Relaxed structures from a DFT study of In on Si's site at the C core of the Frank partial of vacancy type in SiC (P63mc)

They can include metastable forms and reference structures, such as a clean host or a free molecule. Learned potentials proposed many of the starting structures, and made any amorphous part.

The defect in the dipole's cell (C360InSi359, charge -1), relaxed in r2SCAN:
720
Lattice="15.9459 -19.0004 0.0069 16.0182 19.0004 0.1043 0 0 12.3107" pbc="T T T"
C 15.937 -9.073 0.031
Si 19.473 -8.432 0.048
Si 10.669 -5.579 0.029
C 21.252 -8.993 0.05
C 14.201 -6.489 0.052
C 19.482 -6.545 0.072
Si 15.984 -5.929 0.069
Si 21.236 -5.865 0.074
C 16.037 -4.059 0.106
C 21.255 -3.999 0.094
C 10.747 -3.719 0.096
Si 17.798 -3.437 0.111
Si 12.567 -3.341 0.117
C 8.99 2.862 0.115
Si 21.249 3.99 0.148
C 10.688 5.602 0.114
Si 7.114 5.751 0.065
C 21.275 5.849 0.108
C 16.01 5.928 0.124
Si 12.456 6.372 0.118
Si 17.77 6.569 0.117
C 7.124 7.659 0.063
C 12.467 8.251 0.096
C 17.766 8.46 0.094
Si 10.658 8.679 0.086
Si 15.99 9.076 0.092
C 10.662 10.561 0.064
C 17.878 -1.565 0.151
C 12.702 -1.513 0.19
Si 10.988 -0.876 0.234
Si 16.136 -0.936 0.162
Si 21.361 -0.914 0.151
C 16.131 0.929 0.195
Si 14.394 1.548 0.209
Si 19.542 1.55 0.224
C 14.296 3.408 0.162
C 19.494 3.42 0.157
Si 10.734 3.741 0.152
Si 16.033 4.055 0.154
C 11.051 0.915 0.294
C 21.279 0.915 0.305
Si 9.228 1.017 0.392
Si 6.36 0.228 1.21
C 4.492 -0.355 1.34
C 25.257 0.46 1.345
C 8.004 -3.323 1.447
C 2.622 -2.9 1.445
Si 4.459 -2.308 1.415
Si 0.788 0.325 1.422
C 16.779 -16.75 1.467
C 18.614 -14.196 1.517
C 13.231 -14.038 1.499
Si 15.029 -13.487 1.511
Si 20.402 -13.51 1.545
C 15.041 -11.569 1.542
C 9.73 -11.102 1.52
Si 13.285 -10.823 1.537
C 7.942 -8.399 1.509
Si 11.517 -8.15 1.543
C 6.168 -5.677 1.478
Si 7.978 -5.229 1.473
Si 24.229 -1.104 1.539
C 30.887 -0.305 1.536
Si 27.184 0.531 1.477
C 6.346 2.296 1.474
Si 2.663 2.88 1.465
C 20.398 -11.58 1.572
Si 18.605 -10.992 1.56
C 18.598 -9.093 1.58
C 13.269 -8.933 1.557
C 23.924 -8.747 1.599
Si 16.83 -8.455 1.577
Si 22.118 -8.304 1.594
C 16.848 -6.567 1.604
C 22.118 -6.436 1.61
C 11.531 -6.272 1.565
Si 18.612 -5.936 1.614
Si 13.347 -5.834 1.597
Si 23.865 -5.712 1.6
C 18.652 -4.063 1.642
C 13.417 -3.986 1.647
C 23.843 -3.891 1.597
Si 20.4 -3.404 1.642
Si 9.825 -3.017 1.622
Si 25.496 -2.978 1.592
C 29.101 -2.934 1.567
C 27.363 2.52 1.561
Si 29.186 3.027 1.573
Si 8.038 3.305 1.628
Si 23.877 3.799 1.577
C 8.027 5.22 1.615
C 23.931 5.644 1.589
Si 25.753 6.002 1.602
Si 9.775 6.094 1.644
Si 20.415 6.508 1.645
C 9.795 7.98 1.627
Si 7.98 8.375 1.604
C 15.122 8.421 1.635
C 20.416 8.389 1.623
Si 23.991 8.719 1.613
Si 13.328 8.939 1.631
Si 18.654 9.078 1.627
C 13.317 10.839 1.608
C 18.639 10.975 1.608
Si 11.509 11.296 1.601
Si 22.202 11.415 1.604
Si 16.857 11.633 1.604
C 11.492 13.212 1.589
C 16.837 13.555 1.583
Si 13.213 14.087 1.581
Si 18.638 14.175 1.576
Si 14.963 16.755 1.556
Si 15.193 -3.419 1.654
C 15.285 -1.554 1.7
C 20.495 -1.544 1.684
Si 13.556 -0.917 1.726
Si 18.735 -0.937 1.694
Si 16.963 1.561 1.732
C 11.682 3.319 1.703
C 16.898 3.438 1.696
C 22.092 3.358 1.691
Si 13.411 3.987 1.696
Si 18.643 4.055 1.692
C 13.372 5.839 1.662
C 18.641 5.93 1.659
Si 15.125 6.534 1.659
C 9.958 -1.182 1.803
C 13.575 0.926 1.758
C 18.701 0.927 1.752
Si 11.832 1.503 1.807
Si 22.168 1.514 1.883
C 8.77 -0.07 2.043
C 7.284 -0.557 2.605
Si 24.478 1.275 2.831
Si 7.186 -2.515 2.913
Si 3.568 0.306 2.913
C 14.037 -16.691 3.002
Si 15.87 -16.096 3.01
C 15.91 -14.17 3.044
Si 12.38 -13.297 3.044
Si 8.847 -7.853 3.045
C 8.839 -5.957 3.026
Si 5.317 -4.945 3.01
C 5.344 -3.001 2.97
C 1.714 -0.323 2.951
C 28.054 -0.27 3.039
C 3.583 2.241 2.995
Si 5.403 2.913 3.021
Si 17.709 -13.553 3.058
C 17.715 -11.633 3.091
C 12.383 -11.385 3.071
Si 15.941 -10.968 3.086
Si 21.262 -10.88 3.118
Si 10.636 -10.57 3.062
C 15.938 -9.073 3.109
C 21.252 -8.992 3.128
C 10.602 -8.683 3.074
Si 14.181 -8.367 3.103
Si 19.473 -8.432 3.125
Si 24.797 -8.042 3.139
C 14.205 -6.491 3.131
C 19.482 -6.544 3.15
C 24.798 -6.171 3.138
Si 15.987 -5.929 3.147
Si 10.667 -5.574 3.101
Si 26.519 -5.27 3.134
Si 22.992 -3.317 3.136
C 26.489 -3.341 3.128
Si 28.152 -2.334 3.099
C 23.157 -1.421 3.11
Si 29.957 0.357 3.071
C 24.697 3.092 3.095
Si 26.543 3.325 3.111
C 5.378 4.881 3.075
C 26.6 5.245 3.136
Si 7.114 5.749 3.14
Si 23.073 6.327 3.141
C 7.124 7.657 3.139
C 23.074 8.197 3.149
C 10.661 10.561 3.142
C 21.303 10.846 3.146
C 15.972 10.98 3.147
Si 14.173 11.551 3.142
Si 19.538 11.588 3.143
C 14.143 13.493 3.122
C 19.528 13.507 3.121
Si 15.926 14.188 3.118
C 15.897 16.118 3.095
Si 17.726 16.751 3.084
Si 21.236 -5.865 3.152
C 16.044 -4.06 3.184
C 21.255 -3.999 3.172
C 10.721 -3.711 3.153
Si 17.802 -3.437 3.189
Si 12.558 -3.339 3.185
C 17.88 -1.564 3.229
Si 16.138 -0.935 3.24
Si 21.361 -0.914 3.229
C 8.991 2.865 3.193
C 14.297 3.409 3.24
C 19.493 3.42 3.235
Si 10.735 3.742 3.229
Si 21.248 3.989 3.226
Si 16.034 4.055 3.231
C 10.688 5.603 3.192
C 21.274 5.848 3.185
C 16.011 5.929 3.201
Si 12.457 6.372 3.196
Si 17.77 6.571 3.194
C 12.466 8.251 3.174
C 17.767 8.462 3.17
Si 10.658 8.679 3.163
Si 21.32 8.957 3.158
Si 15.991 9.077 3.169
C 12.698 -1.512 3.266
Si 10.984 -0.873 3.315
C 16.132 0.93 3.271
Si 14.395 1.549 3.285
Si 19.542 1.55 3.301
C 11.049 0.918 3.371
C 21.278 0.915 3.383
Si 9.226 1.021 3.474
Si 6.357 0.229 4.298
C 4.489 -0.354 4.42
C 25.257 0.46 4.423
C 16.777 -16.75 4.542
Si 7.977 -5.223 4.543
C 8 -3.315 4.466
C 2.621 -2.9 4.521
Si 4.458 -2.307 4.501
Si 0.785 0.325 4.498
Si 2.66 2.881 4.541
C 18.613 -14.194 4.592
C 13.231 -14.038 4.577
Si 15.03 -13.487 4.589
Si 20.4 -13.505 4.616
C 15.041 -11.569 4.619
C 20.397 -11.577 4.646
C 9.729 -11.102 4.597
Si 18.605 -10.991 4.636
Si 13.285 -10.822 4.614
C 13.269 -8.932 4.634
C 7.943 -8.396 4.58
Si 11.517 -8.149 4.618
C 11.531 -6.27 4.636
C 6.168 -5.674 4.558
C 29.101 -2.934 4.641
Si 24.229 -1.104 4.617
C 30.886 -0.305 4.611
Si 27.184 0.531 4.555
C 6.345 2.3 4.551
C 27.363 2.52 4.639
Si 14.963 16.754 4.628
C 18.598 -9.092 4.658
C 23.924 -8.746 4.676
Si 16.83 -8.455 4.655
Si 22.118 -8.304 4.672
C 16.848 -6.566 4.683
C 22.118 -6.436 4.688
Si 18.612 -5.936 4.692
Si 13.347 -5.832 4.67
Si 23.865 -5.712 4.678
C 18.652 -4.063 4.722
C 13.418 -3.985 4.713
C 23.843 -3.891 4.675
Si 15.194 -3.418 4.726
Si 20.4 -3.404 4.72
Si 9.82 -3.014 4.692
Si 25.496 -2.978 4.669
Si 29.186 3.027 4.651
Si 8.038 3.311 4.704
Si 23.877 3.799 4.655
C 8.026 5.223 4.691
C 23.932 5.644 4.667
C 13.372 5.84 4.74
C 18.641 5.93 4.736
Si 25.753 6.003 4.679
Si 9.775 6.096 4.722
Si 15.125 6.535 4.736
Si 20.415 6.509 4.722
C 9.795 7.981 4.704
Si 7.98 8.375 4.68
C 15.122 8.421 4.712
C 20.416 8.39 4.701
Si 23.991 8.721 4.687
Si 13.328 8.939 4.708
Si 18.654 9.078 4.704
C 13.317 10.839 4.684
C 18.639 10.975 4.685
Si 11.509 11.296 4.678
Si 22.203 11.417 4.683
Si 16.857 11.633 4.682
C 11.492 13.212 4.665
C 16.837 13.555 4.66
Si 13.213 14.087 4.657
Si 18.638 14.175 4.656
C 15.285 -1.554 4.776
C 20.495 -1.544 4.762
Si 13.555 -0.916 4.802
Si 18.735 -0.937 4.773
C 13.578 0.927 4.832
C 18.7 0.927 4.83
Si 16.962 1.561 4.81
C 11.684 3.322 4.78
C 16.898 3.438 4.774
C 22.092 3.358 4.769
Si 13.412 3.988 4.773
Si 18.642 4.055 4.769
C 9.953 -1.178 4.882
Si 11.837 1.506 4.882
Si 22.168 1.514 4.961
C 8.769 -0.059 5.123
C 7.284 -0.552 5.689
Si 24.478 1.275 5.909
C 5.343 -3.003 6.05
Si 7.197 -2.529 5.974
C 1.708 -0.322 6.026
Si 3.56 0.307 5.991
C 14.038 -16.691 6.08
Si 15.872 -16.097 6.088
C 15.911 -14.171 6.122
Si 17.71 -13.552 6.136
Si 12.381 -13.297 6.121
C 12.384 -11.386 6.149
Si 10.637 -10.571 6.139
C 10.605 -8.685 6.15
Si 8.851 -7.857 6.116
C 8.847 -5.976 6.088
Si 5.315 -4.943 6.092
C 28.055 -0.27 6.116
Si 29.958 0.356 6.149
C 3.579 2.246 6.069
Si 5.392 2.941 6.088
C 5.372 4.897 6.144
C 17.715 -11.633 6.168
Si 15.941 -10.968 6.164
Si 21.262 -10.88 6.195
C 15.937 -9.073 6.187
C 21.251 -8.992 6.205
Si 14.179 -8.365 6.18
Si 19.473 -8.432 6.203
Si 24.797 -8.042 6.217
C 14.201 -6.489 6.208
C 19.482 -6.545 6.228
C 24.798 -6.171 6.215
Si 15.984 -5.929 6.225
Si 21.236 -5.865 6.23
Si 10.668 -5.573 6.172
Si 26.519 -5.27 6.211
C 10.748 -3.712 6.209
Si 22.992 -3.317 6.214
C 26.49 -3.34 6.205
Si 28.154 -2.335 6.176
C 23.157 -1.421 6.188
C 24.697 3.092 6.173
Si 26.543 3.325 6.189
C 26.6 5.246 6.214
Si 7.113 5.753 6.216
Si 23.073 6.329 6.218
C 7.124 7.66 6.216
C 23.075 8.201 6.226
C 17.766 8.46 6.246
Si 10.658 8.679 6.241
Si 21.32 8.958 6.236
Si 15.99 9.077 6.246
C 10.661 10.562 6.219
C 21.302 10.846 6.224
C 15.97 10.979 6.223
Si 14.172 11.55 6.219
Si 19.537 11.588 6.221
C 14.141 13.492 6.199
C 19.524 13.506 6.199
Si 15.922 14.187 6.194
C 15.885 16.117 6.167
Si 17.709 16.749 6.156
C 16.038 -4.059 6.262
C 21.255 -3.999 6.251
Si 17.799 -3.437 6.267
Si 12.568 -3.338 6.253
C 17.878 -1.564 6.307
C 12.699 -1.51 6.341
Si 16.137 -0.936 6.318
Si 21.361 -0.914 6.307
C 16.131 0.93 6.35
C 8.994 2.877 6.267
C 14.296 3.409 6.318
C 19.494 3.42 6.313
Si 10.736 3.746 6.306
Si 21.249 3.99 6.303
Si 16.033 4.055 6.309
C 10.689 5.606 6.269
C 21.275 5.849 6.263
C 16.01 5.928 6.279
Si 12.457 6.373 6.274
Si 17.77 6.569 6.271
C 12.467 8.252 6.251
Si 10.982 -0.87 6.393
C 11.06 0.921 6.442
Si 14.393 1.549 6.363
Si 19.542 1.55 6.379
C 21.278 0.915 6.461
Si 9.243 1.041 6.548
C 8.084 -3.39 7.402
Si 6.324 0.311 7.354
C 4.479 -0.35 7.496
C 25.257 0.46 7.5
C 16.779 -16.751 7.621
C 6.162 -5.672 7.636
Si 7.98 -5.226 7.598
C 2.586 -2.902 7.582
Si 4.421 -2.322 7.579
Si 0.786 0.324 7.578
Si 27.184 0.531 7.633
C 6.326 2.348 7.606
Si 2.662 2.882 7.62
C 18.614 -14.194 7.671
C 13.231 -14.038 7.655
Si 15.03 -13.487 7.666
Si 20.401 -13.507 7.697
C 15.041 -11.569 7.697
C 20.398 -11.579 7.726
C 9.73 -11.1 7.675
Si 18.605 -10.992 7.715
Si 13.285 -10.822 7.692
C 18.598 -9.093 7.735
C 13.267 -8.931 7.711
Si 16.829 -8.455 7.733
C 7.945 -8.389 7.658
Si 22.118 -8.304 7.75
Si 11.514 -8.147 7.696
C 11.525 -6.268 7.715
Si 13.341 -5.831 7.749
Si 9.827 -3.018 7.737
Si 25.497 -2.978 7.747
C 29.102 -2.935 7.72
Si 24.23 -1.105 7.694
C 30.887 -0.306 7.69
C 27.364 2.52 7.717
Si 29.186 3.026 7.729
Si 23.877 3.8 7.733
C 23.932 5.645 7.745
C 11.492 13.212 7.743
C 16.829 13.551 7.736
Si 13.213 14.086 7.735
Si 18.627 14.171 7.733
Si 14.964 16.753 7.707
C 23.924 -8.746 7.754
C 16.847 -6.566 7.761
C 22.118 -6.436 7.765
Si 18.611 -5.936 7.77
Si 23.865 -5.712 7.755
C 18.65 -4.063 7.799
C 13.408 -3.983 7.795
C 23.844 -3.891 7.753
Si 15.187 -3.418 7.807
Si 20.399 -3.405 7.798
C 20.494 -1.544 7.84
Si 8.033 3.317 7.777
C 22.093 3.358 7.846
Si 18.642 4.055 7.847
C 8.026 5.228 7.768
C 13.372 5.84 7.818
C 18.641 5.93 7.814
Si 25.753 6.004 7.757
Si 9.775 6.097 7.799
Si 15.125 6.534 7.814
Si 20.414 6.508 7.8
C 9.795 7.982 7.782
Si 7.98 8.375 7.758
C 15.122 8.42 7.79
C 20.416 8.388 7.778
Si 23.992 8.726 7.766
Si 13.328 8.939 7.786
Si 18.653 9.074 7.78
C 13.317 10.839 7.762
C 18.635 10.967 7.759
Si 11.509 11.296 7.756
Si 22.201 11.423 7.761
Si 16.854 11.631 7.759
C 15.283 -1.554 7.854
Si 13.553 -0.916 7.88
Si 18.734 -0.937 7.85
C 13.575 0.927 7.912
C 18.7 0.927 7.908
Si 16.961 1.561 7.888
C 11.681 3.322 7.859
C 16.897 3.437 7.852
Si 13.41 3.988 7.852
C 9.94 -1.17 7.954
Si 11.833 1.505 7.964
Si 22.168 1.514 8.039
C 8.782 0.024 8.169
C 7.285 -0.261 8.762
Si 24.478 1.275 8.987
C 5.138 -3.068 9.125
In 7.206 -2.415 9.119
C 1.711 -0.323 9.107
Si 3.567 0.308 9.07
C 14.038 -16.691 9.158
Si 15.872 -16.097 9.167
C 15.911 -14.171 9.2
Si 17.711 -13.553 9.215
Si 12.381 -13.297 9.199
C 17.716 -11.633 9.247
C 12.383 -11.385 9.226
Si 15.941 -10.968 9.241
Si 10.636 -10.568 9.217
C 10.602 -8.68 9.229
Si 8.846 -7.845 9.198
C 8.835 -5.953 9.179
Si 5.279 -4.946 9.163
C 28.056 -0.27 9.194
Si 29.958 0.355 9.227
C 3.583 2.246 9.151
Si 5.399 2.93 9.176
C 24.698 3.092 9.25
C 5.376 4.889 9.231
Si 17.715 16.748 9.24
Si 21.262 -10.881 9.274
C 15.936 -9.073 9.264
C 21.252 -8.993 9.283
Si 14.178 -8.365 9.258
Si 19.472 -8.432 9.281
Si 24.797 -8.042 9.295
C 14.199 -6.488 9.285
C 19.482 -6.545 9.305
C 24.799 -6.171 9.293
Si 15.983 -5.929 9.303
Si 21.236 -5.865 9.307
Si 10.659 -5.569 9.253
Si 26.519 -5.271 9.289
C 16.037 -4.059 9.339
C 21.255 -3.999 9.328
C 10.714 -3.707 9.3
Si 17.798 -3.437 9.344
Si 12.549 -3.336 9.337
Si 22.992 -3.317 9.291
C 26.491 -3.341 9.283
Si 28.154 -2.335 9.255
C 23.157 -1.421 9.266
C 8.983 2.877 9.35
Si 26.543 3.325 9.266
C 26.6 5.246 9.291
C 10.687 5.605 9.347
Si 7.115 5.752 9.296
C 21.275 5.849 9.341
Si 23.074 6.33 9.295
Si 17.77 6.57 9.349
C 7.125 7.66 9.295
C 23.075 8.202 9.303
C 12.467 8.252 9.329
C 17.767 8.46 9.325
Si 10.658 8.679 9.319
Si 21.319 8.957 9.312
Si 15.99 9.076 9.324
C 10.662 10.561 9.297
C 21.299 10.843 9.3
C 15.971 10.978 9.303
Si 14.172 11.55 9.298
Si 19.526 11.578 9.298
C 14.14 13.491 9.278
C 19.499 13.477 9.276
Si 15.922 14.186 9.273
C 15.889 16.115 9.251
C 17.878 -1.565 9.384
C 12.694 -1.51 9.418
Si 16.136 -0.936 9.395
Si 21.361 -0.914 9.385
C 16.131 0.93 9.428
Si 14.393 1.548 9.442
C 14.296 3.409 9.396
C 19.494 3.42 9.39
Si 10.731 3.743 9.385
Si 21.249 3.99 9.381
Si 16.033 4.055 9.387
C 16.01 5.928 9.357
Si 12.456 6.372 9.351
Si 10.976 -0.872 9.465
C 11.055 0.92 9.531
C 21.278 0.915 9.538
Si 19.542 1.55 9.457
Si 9.231 1.041 9.627
Si 6.38 0.289 10.439
Si 4.421 -2.317 10.647
C 4.499 -0.348 10.57
C 25.257 0.46 10.578
C 16.779 -16.751 10.7
C 18.615 -14.195 10.75
C 13.231 -14.038 10.732
Si 15.03 -13.487 10.744
C 7.945 -8.39 10.739
C 6.161 -5.679 10.708
Si 7.985 -5.255 10.733
C 2.587 -2.901 10.695
Si 0.787 0.323 10.656
Si 27.184 0.531 10.711
C 6.339 2.323 10.719
Si 2.663 2.881 10.699
Si 20.403 -13.509 10.779
C 15.041 -11.569 10.774
C 20.398 -11.58 10.805
C 9.73 -11.101 10.753
Si 18.605 -10.993 10.793
Si 13.285 -10.822 10.769
C 18.598 -9.093 10.813
C 13.267 -8.931 10.789
C 23.924 -8.747 10.832
Si 16.829 -8.455 10.81
Si 22.118 -8.305 10.827
Si 11.513 -8.147 10.774
C 16.847 -6.566 10.838
C 22.118 -6.436 10.843
C 11.524 -6.267 10.794
Si 18.611 -5.936 10.847
Si 13.341 -5.831 10.827
Si 23.865 -5.712 10.833
C 23.844 -3.892 10.83
C 8.092 -3.429 10.839
Si 25.497 -2.978 10.825
C 29.102 -2.935 10.799
Si 24.23 -1.105 10.772
C 30.887 -0.306 10.769
C 27.364 2.52 10.795
Si 29.186 3.026 10.806
Si 23.877 3.8 10.81
C 23.932 5.645 10.822
Si 25.753 6.004 10.835
Si 7.98 8.375 10.837
Si 23.992 8.725 10.843
C 13.317 10.839 10.841
C 18.635 10.967 10.844
Si 11.509 11.296 10.834
Si 22.198 11.419 10.835
Si 16.854 11.631 10.838
C 11.492 13.211 10.822
C 16.829 13.552 10.818
Si 13.213 14.086 10.814
Si 18.628 14.172 10.809
Si 14.964 16.753 10.788
C 18.65 -4.063 10.876
C 13.405 -3.983 10.873
Si 15.186 -3.418 10.883
Si 20.399 -3.405 10.875
Si 9.848 -3.036 10.882
C 15.283 -1.554 10.931
C 20.494 -1.544 10.917
Si 18.734 -0.937 10.928
Si 8.033 3.316 10.864
C 11.681 3.32 10.937
C 16.897 3.437 10.929
C 22.093 3.358 10.924
Si 13.41 3.987 10.929
Si 18.642 4.055 10.925
C 8.026 5.227 10.85
C 13.372 5.839 10.895
C 18.641 5.93 10.892
Si 9.775 6.096 10.878
Si 15.125 6.534 10.892
Si 20.414 6.508 10.878
C 9.795 7.981 10.86
C 15.122 8.42 10.868
C 20.416 8.388 10.856
Si 13.328 8.939 10.864
Si 18.653 9.074 10.861
C 9.966 -1.191 11.035
Si 13.552 -0.918 10.956
C 13.577 0.925 10.992
C 18.7 0.927 10.986
Si 11.835 1.503 11.042
Si 16.962 1.561 10.966
Si 22.168 1.514 11.116
C 8.782 -0.077 11.273
C 7.292 -0.559 11.821
Si 3.572 0.306 12.14
Si 24.478 1.275 12.064
C 14.038 -16.691 12.236
Si 15.872 -16.097 12.244
Si 5.315 -4.947 12.237
C 5.346 -3.005 12.201
Si 7.201 -2.538 12.171
C 1.713 -0.322 12.186
C 3.583 2.243 12.23
C 15.911 -14.171 12.278
Si 17.711 -13.553 12.292
Si 12.381 -13.298 12.276
C 17.715 -11.634 12.324
C 12.384 -11.386 12.304
Si 15.941 -10.968 12.319
Si 10.638 -10.572 12.295
C 10.606 -8.687 12.308
Si 14.179 -8.366 12.335
Si 8.852 -7.864 12.286
C 8.848 -5.986 12.278
Si 28.154 -2.335 12.333
C 23.157 -1.421 12.343
C 28.055 -0.27 12.272
Si 29.958 0.356 12.305
Si 5.4 2.925 12.258
C 24.697 3.092 12.327
Si 26.543 3.325 12.344
C 5.376 4.886 12.313
C 15.886 16.117 12.335
Si 17.71 16.75 12.323
Si 21.262 -10.881 12.353
Si 24.797 -8.042 12.373
C 24.798 -6.171 12.371
Si 26.519 -5.27 12.367
Si 22.992 -3.317 12.369
C 26.49 -3.341 12.361
C 26.6 5.246 12.369
Si 23.074 6.329 12.373
C 23.075 8.201 12.381
Si 21.32 8.957 12.39
C 21.302 10.844 12.379
C 15.971 10.979 12.382
Si 14.172 11.55 12.376
Si 19.537 11.587 12.375
C 14.141 13.492 12.357
C 19.524 13.506 12.353
Si 15.922 14.188 12.353
